[GGA-PBEsol] Ta2PdS6 in C2/m, sheet, 2 layers (remark: doubtful: the k-mesh, or the interpolation on it, may be too coarse): density of electronic states g(E) within roughly 0.2 eV on either side of the Fermi level = 0.153 states/eV per atom
[GGA-PBE] TiMoN in I41md, (110) surface, 5.9 Å film: density of electronic states g(E) within roughly 0.2 eV on either side of the Fermi level = 0.953 states/eV per atom
[GGA-PBEsol] Pt2GeSi, (010) film, about 12 Å thick (on the ordered crystal's own axes), with Sn for the outermost Ge: density of electronic states g(E) within roughly 0.2 eV on either side of the Fermi level = 0.434 states/eV per atom
[RPBE] B2 CoAl in Pm-3m, (110) surface, 22.2 Å film: density of electronic states g(E) within roughly 0.2 eV on either side of the Fermi level = 0.483 states/eV per atom
[GGA-PBE] Ni3S2 in R32, (10-11) surface, 12.2 Å film: density of electronic states g(E) within roughly 0.2 eV on either side of the Fermi level = 0.540 states/eV per atom
[GGA-PBEsol] cubic Al1 Mg1 (001) in Fd-3m, film 10.6 angstroms in thickness (remark: doubtful): density of electronic states g(E) within roughly 0.2 eV on either side of the Fermi level = 0.478 states/eV per atom
[GGA-PBEsol] monoclinic ordered TiSi0.5Ge0.5 (010) in C2/m, film 7.3 angstroms in thickness: density of electronic states g(E) within roughly 0.2 eV on either side of the Fermi level = 0.836 states/eV per atom
[LDA] tetragonal Al2 Cu1 Rh1 in P4/mmm: density of electronic states g(E) within roughly 0.2 eV on either side of the Fermi level = 0.296 states/eV per atom, mean Fermi velocity ⟨vF⟩ = 7.195 10⁵ m/s